{"formula": "Ga2Co3Fe3", "sg": "Pmmm", "xc": "r²SCAN", "volume [Å³/atom]": 12}